{"compound": "orthorhombic MnAl6", "system": "substitutional Si impurity at the Al site (Si(Al)) (site 2 of 3), 8.33% Si", "method": "DFT-PBEsol", "density of states within about 0.4 eV of the Fermi energy [states/eV per atom]": 0.352}
{"compound": "Au1 Ru1 Zn2", "space_group": "P4/mmm", "system": "neutral Au antisite on the Zn site (Au(Zn)), 32-atom cell", "method": "DFT-PBEsol", "density of states within about 0.4 eV of the Fermi energy [states/eV per atom]": 0.441}